{"compound": "cubic Y3InN (yttrium indium nitride)", "space_group": "Pm-3m", "method": "AM05+U", "density of states within about 0.2 eV of the Fermi level [states/eV per atom]": 0.382}